Simulation summary

When a Sb_Mo center in 2H-molybdenum(IV) selenide (on 1 of 8 sublattice sites) is calculated with vdW-DF-C09 (remark: doubtful), the cell spin magnetic moment is 0.353 μ_B and the max. atomic spin moment ms is 0.090 μ_B.
When orthorhombic Li₂PdO₂ (space group Immm, #71) is calculated with HSE06@PBE, the computed band gap is 2.98 eV.